r2SCAN+rVV10 run on Co2Y5Te2 (space group Cmcm) finished: electrons per atom (filled shells, Y 4d) = 2.1, band centre from the Fermi level (filled shells, Y 4d) = -2.03 eV, electrons per atom (filled shells, Co 3d) = 7.8, band centre from the Fermi level (filled shells, Co 3d) = -2.27 eV, electrons per atom (filled shells, Te 5s) = 1.7, band centre from the Fermi level (filled shells, Te 5s) = -12.47 eV
DFT (r2SCAN) run on La4Co3Ga16 (space group P4/mmm) finished: permittivity at 633 nm (ε1) = 1.1, permittivity at 633 nm (ε2) = 34
hybrid DFT (HSE06) run on AgCsCl4 (space group C2/c) finished: computed band gap = 2.1 eV
DFT (r2SCAN) run on Ga3Pd2Sr (space group Cmcm) finished: elastic constant (C44) = 37.6 GPa, elastic constant (C55) = 8.4 GPa, elastic constant (C66) = 35.1 GPa
r2SCAN+rVV10 run on NOTT-400 (C16H8O10Sc2) finished: electrons per atom (filled shells, O 2p) = 4.8, band centre from the valence band top (filled shells, O 2p) = -3.12 eV
DFT (r2SCAN) run on Yb2Au3Sn2 (space group R-3m) finished: electrons per atom (filled shells, Sn 5s) = 1.3, band centre from the Fermi level (filled shells, Sn 5s) = -7.66 eV, electrons per atom (filled shells, Sn 5p) = 2.9, band centre from the Fermi level (filled shells, Sn 5p) = -3.05 eV
r2SCAN+rVV10 run on La2SiAs (space group Cmcm) finished: interband ε2 (3 eV) = 12, interband ε2 (5 eV) = 6.9
DFT (r2SCAN) run on CrAs (space group P63/mmc) finished: colour CIELAB (L*) = 71, colour CIELAB (a*) = -1, colour CIELAB (b*) = -4, colour CIELAB (C*) = 4
DFT (r2SCAN) run on Zn4Pt3Pd (space group I4/mmm) (remark: metallic, and in good metals electrons carry most of the heat) finished: bulk over shear modulus = 2.67, longitudinal sound speed = 4.48 km/s, transverse sound speed = 2.24 km/s, mean sound speed = 2.51 km/s, Debye temperature = 309 K, minimum lattice thermal conductivity = 0.85 W/(m K)
DFT (r2SCAN) run on AgSF (space group P-1) finished: shear modulus = 9.6 GPa, Young's modulus = 27.1 GPa, Poisson ratio = 0.41, density = 5.15 g/cm³, hydrostatic bulk modulus = 30.6 GPa, universal anisotropy index = 13
r2SCAN+rVV10 run on Ba2FeTe3 (space group Pnma) finished: energy above hull = 46 meV/atom, cohesive energy = 4.21 eV/atom, density = 5.57 g/cm³, formation energy with spin-orbit coupling = -1.390 eV/atom
r2SCAN+rVV10 run on Bi2Zr (space group I4/mcm) finished: elastic constant (C11) = 155 GPa, elastic constant (C12) = 43.0 GPa, elastic constant (C13) = 57.1 GPa, elastic constant (C33) = 119 GPa, elastic constant (C44) = 35.4 GPa, elastic constant (C66) = 47.7 GPa